Computed values

CuAu$_4$Sn (Pmmm) / r2SCAN / real dielectric function ε$_1$(633 nm): -17 / imaginary part of the dielectric function at 633 nm: 16
Ti$_3$Ni$_3$PdAs$_4$ (Pm) / r2SCAN (remark: metallic, and in good metals electrons carry most of the heat) / Pugh's ductility index (B/G): 2.28 / longitudinal sound velocity: 5.68 km/s / transverse sound velocity: 2.99 km/s / average speed of sound: 3.34 km/s / Debye temperature T$_D$: 403 K / glass limit of κ$_{lat}$: 1.1 W m-1 K-1
ZnAsF$_5$ (C2/c) / r2SCAN / elastic stiffness C44: 17.4 GPa / elastic stiffness C55: 35.1 GPa / elastic stiffness C66: 7.1 GPa / elastic stiffness C15: 29.0 GPa / elastic stiffness C25: 2.3 GPa / elastic stiffness C35: 5.3 GPa
LiCuFeO$_4$ (Imma) / r²SCAN+U / conduction-band effective mass: 2.70 m_e
Fe4ZnAl5 (Pmmm) / r2SCAN / B$_0$: 127 GPa
Y3Mg3Co (Fd-3m) / r2SCAN / avg. Bader vol. (Y): 20.6 Å3 / avg. Bader vol. (Mg): 27.4 Å3 / avg. Bader vol. (Co): 33.8 Å3
Sr3IrO6 (P21/c) / r²SCAN shifted to the HSE06 gap / theoretical blueshift of the absorption onset from the bandgap: 0.34 eV / photon energy at which the direct absorption coefficient reaches 10 μm⁻¹: 2.41 eV / direct absorption coefficient at 589 nm: 0.081 per μm / maximum theoretical PV efficiency for a 0.5-micrometer-thick absorber (direct absorption only): 14.8 %
Cu3SiSeS3 (Cm) / r2SCAN / Cu 3d orbital occupancy per atom: 9.7 / centroid of the occupied Cu 3d PDOS (E$_F$ = 0): -2.13 eV / Si 3p orbital occupancy per atom: 2.2 / Se 4p orbital occupancy per atom: 4.7 / centroid of the occupied Se 4p PDOS (E$_F$ = 0): -3.53 eV / S 3p orbital occupancy per atom: 4.8
Sr$_3$Ag$_4$Al$_2$ (C2/m) / r2SCAN / reflectance dip wavelength: 600 nm / reflectance R(λ$_{dip}$): 62 %
K$_3$TlMn$_2$Cl$_9$ (P$\bar{3}$m1) / r²SCAN+U+rVV10 / DOS at E$_F$ with SOC: 0.08 per eV per atom
TiNb2Ir3 (Cmmm) / r2SCAN / DOS at E$_F$ with SOC: 0.83 per eV per atom / E$_{coh}$ with spin-orbit coupling: 6.77 eV atom⁻¹
Tm$_5$(BO$_3$)$_2$F$_9$ (C2/c) / r2SCAN / elastic stiffness C11: 174 GPa / elastic stiffness C12: 98.3 GPa / elastic stiffness C13: 81.0 GPa / elastic stiffness C22: 236 GPa / elastic stiffness C23: 121 GPa / elastic stiffness C33: 281 GPa
Na$_3$TlCl$_4$ (Pmmm) / r²SCAN+rVV10 shifted to the HSE06 gap / long-wavelength refractive index: 1.77 / ε$_{inf}$: 3.12 / real part of the complex refractive index at 589 nm: 1.81 / Δn(λ → ∞): 0.064 / birefringence (λ = 589 nm): 0.079 / constringence: 24
SrCa$_3$Pt (C2) / r2SCAN / density of states at the Fermi energy: 0.56 per eV per atom
ScOI (C2/m) / r²SCAN+rVV10 / elastic stiffness C46: -3.1 GPa
Mg$_3$TiPd$_{12}$ (P4/mmm) / r2SCAN / plasma energy: 4.07 eV / Fermi velocity v$_F$ (rms): 3.18 ×10⁵ m/s / electrical resistivity times electron MFP: 11.9 ×10⁻¹⁶ Ω m² / ħω_p,min: 3.19 eV / largest principal plasma frequency: 4.44 eV / product of bulk resistivity and mean free path (ρ$_{0λ}$) along the optimal axis: 10.2 ×10⁻¹⁶ Ω m²